First-principles data

formula  space group  theory  result
La2Rh2Sn  C2/c, #15  r²SCAN  real permittivity ε′ at 633 nm 2.8; imaginary relative permittivity (2nk) at 633 nm 20
MnCo2Sn3  Cmmm, #65  r²SCAN  cell volume per atom 17.9 Å3/atom
La4GeTeS2  P2/m, #10  r2SCAN+rVV10  n(La 5d) per atom summed over filled states 2.0; n(La 4f) per atom summed over filled states 0.2; barycentre of the filled part of the La 4f band referenced to the Fermi energy -2.15 eV; n(Ge 4s) per atom summed over filled states 1.3; barycentre of the filled part of the Ge 4s band referenced to the Fermi energy -7.63 eV; n(Ge 4p) per atom summed over filled states 3.0
Ca2MgPd3  R-3m, #166  r²SCAN  heat of formation -0.69 eV atom⁻¹
FeAuO3  C2/m  r2SCAN+U  m_e* along b 0.49 m₀; m_e* (35° from [101]) 1.5 m₀; m_e* (22° from [10−1]) 7.2 m₀
Ca2AgIn7  P-4m2, #115  r²SCAN  average partial charge on calcium by Bader partitioning 1.42 e; average partial charge on silver by Bader partitioning -0.53 e; average partial charge on indium by Bader partitioning -0.33 e
LaSe2Br2  P-1, #2  r2SCAN+rVV10  E(VB) − E(VB−1) 0.18 eV
CaPtO3  Cmcm, #63  r2SCAN shifted to the HSE06 gap  n_a(589 nm) 2.57; RI at 589 nm (along b) 2.35; index of refraction for c-polarized light (589 nm) 2.54
Nb2FeRh9  P4/mmm, #123  r²SCAN  mean Nb Bader volume 11.8 Å3; mean Fe Bader volume 10.2 Å3; mean Rh Bader volume 15.1 Å3
Zr3P2  Pnma  r²SCAN  imaginary dielectric function ε_2 (interband only) at 0.5 eV 53; imaginary dielectric function ε_2 (interband only) at 0.75 eV 41; imaginary dielectric function ε_2 (interband only) at 1 eV 31; imaginary dielectric function ε_2 (interband only) at 1.25 eV 28; imaginary dielectric function ε_2 (interband only) at 1.5 eV 25; imaginary dielectric function ε_2 (interband only) at 2 eV 18
K2NbI2Br4  C2/m, #12  HSE  calculated E_g^dir 1.55 eV
Ag3F2  I4/mmm, #139  r²SCAN  reflectivity for light of wavelength 450 nm 19 %; reflectivity for light of wavelength 550 nm 14 %; reflectivity for light of wavelength 633 nm 11 %; reflectivity for light of wavelength 650 nm 18 %
Rb2BeVS4  Fddd, #70  r2SCAN+rVV10  cell volume per atom 25.8 Å3/atom
RbLiBeCl4  P2_1/m, #11  r²SCAN  average partial charge on rubidium by Bader partitioning 0.89 e; average partial charge on lithium by Bader partitioning 0.92 e; average partial charge on beryllium by Bader partitioning 1.72 e; average partial charge on chlorine by Bader partitioning -0.88 e
LaRh2As2  C2/m, #12  r²SCAN  imaginary dielectric function ε_2 (interband only) at 3 eV 11; imaginary dielectric function ε_2 (interband only) at 5 eV 9.0
strontium mononitride (SrN)  C2/m, #12  r²SCAN  conduction-band density-of-states effective mass 2.3 m₀; N_c at 300 K 8.8e+19 cm⁻³; E(next same-spin CB) − E(lowest CB) 0.60 eV; effective mass (holes) 2.4 m₀; valence-band density-of-states effective mass 3.7 m₀; valence band effective density of states N_v at 300 K 1.8e+20 cm⁻³
Li2NbVS4  P-6m2  r2SCAN shifted to the HSE06 gap  refractive index at 589 nm (E ⊥ c) 4.83; index of refraction for c-polarized light (589 nm) 2.99
ScAu4In  Cmmm  r²SCAN  cell volume per atom 18.5 Å3/atom
L10 TiGa  P4/mmm, #123  r²SCAN  cell volume per atom 15.4 Å3/atom
Ba8AgAu2P  P2/m, #10  r²SCAN  net spin moment 0.05 Bohr magnetons per atom
SrAu2Sn2  P2_1/m, #11  r²SCAN  calculated E_g (with SOC) 0.00 eV
MnInPaO6  P312, #149  r2SCAN+U shifted to the HSE06 gap  refractive index at 589 nm (E ⊥ c) 2.37; index of refraction for c-polarized light (589 nm) 2.36
Co2Ni  C2/m  r²SCAN  ρλ along the worst axis 9.38 ×10⁻¹⁶ Ω m²; current spin polarization 66 %
Tl2PdF5  P4/mmm  r²SCAN  ab-plane effective electron mass 1.4 m₀; electron mass parallel to the c-axis 1.2 m₀